Ta incorporated on the Fe sublattice in iron disilicide in P4/mmm, #123 (1/8 substitution) was studied in MACE-MPA-0 (machine-learned potential), where its substitutional energy equals 1.88 eV.